Hf3Pd3CuAu2In3 [Imm2, orthorhombic] by DFT (LDA) (remark: doubtful: it includes the strain energy of another functional's geometry) → ΔH_mix relative to HfPdCuIn (F-43m) and HfPdAuIn (F-43m) 5.149 meV/atom